CsNiO2 (space group P-1, #2), temperature: 300 by r²SCAN+U => share of the heat-carrying phonons' scattering that is by four-phonon collisions at 300 K by the Boltzmann equation in r2SCAN+U 7.0 %, free path beyond which half of the heat is carried at 300 K by the Boltzmann equation in r2SCAN+U 11.1 nm
CuPdO2 (space group I4122, #98), temperature: 300 by r²SCAN+U => share of the heat-carrying phonons' scattering that is by four-phonon collisions at 300 K by the Boltzmann equation in r2SCAN+U 11.0 %, free path beyond which half of the heat is carried at 300 K by the Boltzmann equation in r2SCAN+U 188.1 nm, rise in the lattice thermal conductivity in r2SCAN+U at 300 K with one isotope of each element 6.5 %
Cs4KBaNi6O12 (space group P-1, #2), temperature: 300 by r²SCAN+U => share of the heat-carrying phonons' scattering that is by four-phonon collisions at 300 K by the Boltzmann equation in r2SCAN+U 7.1 %, free path beyond which half of the heat is carried at 300 K by the Boltzmann equation in r2SCAN+U 6.1 nm
La2Cu2O5 (space group Pnma, #62), temperature: 300 by r²SCAN+U => share of the heat-carrying phonons' scattering that is by four-phonon collisions at 300 K by the Boltzmann equation in r2SCAN+U 4.4 %, free path beyond which half of the heat is carried at 300 K by the Boltzmann equation in r2SCAN+U 90.0 nm